We ran HISS on the (110) surface of HfRuCoAl (space group F-43m) (8.6 Å film) and found that its density of states within about 0.2 eV of the Fermi level is 0.240 states/eV per atom.
We ran rev-vdW-DF2 on monoclinic Au2CuSn4 intermetallic (space group #12) and found that its density of states within about 0.2 eV of the Fermi level is 0.337 states/eV per atom.
We ran rMS-RPBEl on a (001)-cut slab of Pt6Ni2Al intermetallic (about 8 Å thick (on the ordered crystal's own axes), with Ir for the outermost Pt) and found that its density of states within about 0.2 eV of the Fermi level is 1.276 states/eV per atom, its spin polarisation near the Fermi level is -25.79 % and its largest spin moment on one atom is 0.600 μB.
When a (10-10)-cut slab of FeCo4Pt intermetallic (about 10 Å thick) is calculated with DFT (r2SCAN), the density of states within about 0.2 eV of the Fermi level is 0.720 states/eV per atom, the spin polarisation near the Fermi level is -61.40 % and the largest spin moment on one atom is 3.071 μB.
When a (100)-oriented surface of tetragonal calcium gold gallium germanide (CaAu2GaGe) (space group #129) (8.6 Å film) is calculated with WC (remark: doubtful), the density of states within about 0.2 eV of the Fermi level is 0.485 states/eV per atom.
We ran DFT (r2SCAN) on a (0001)-oriented surface of hexagonal EuHg3 intermetallic (space group #194) (5.0 Å film) (remark: not the ground state) and found that its density of states within about 0.2 eV of the Fermi level is 0.797 states/eV per atom and its largest spin moment on one atom is 7.017 μB.
We ran DFT (r2SCAN) on a (110)-oriented surface of monoclinic CoCu2 intermetallic (space group #10) (8.5 Å film) and found that its density of states within about 0.2 eV of the Fermi level is 0.516 states/eV per atom, its spin polarisation near the Fermi level is -40.72 % and its largest spin moment on one atom is 2.000 μB.
We ran r2SCAN-L on a (100) film of WAgCu (about 11 Å thick) and found that its density of states within about 0.2 eV of the Fermi level is 0.624 states/eV per atom.
When a (100)-oriented surface of tetragonal Ti3Sn intermetallic (space group #139) (8.0 Å film) is calculated with DFT (r2SCAN), the density of states within about 0.2 eV of the Fermi level is 1.052 states/eV per atom.
When a two-dimensional crystal of orthorhombic CoTeBr (space group #59) (1 layer) is calculated with vdW-DF, the density of states within about 0.2 eV of the Fermi level is 0.444 states/eV per atom and the largest spin moment on one atom is 0.000 μB.
We ran hybrid DFT (HSE06) on the (001) surface of Au5Ag2 (space group C2/c) (14.9 Å film) and found that its density of states within about 0.2 eV of the Fermi level is 0.218 states/eV per atom.
When orthorhombic zinc zirconium germanide (Zn2ZrGe2) (space group #63) is calculated with MS-B86bl, the density of states within about 0.2 eV of the Fermi level is 0.279 states/eV per atom.